DFT results

Cu (Fm-3m, no. 225), pair of substitutional ruthenium (replacing copper) and interstitial boron atoms, 108-site supercell, pair separation 1.91 Å, 4 common host neighbors, B coordinated by 5 Cu; RPBE on rescaled r2SCAN geometries (remark: not checked against measurements; the lone B has another site of nearly the same energy); binding energy E_b (positive values indicate an attractive interaction) 0.907 eV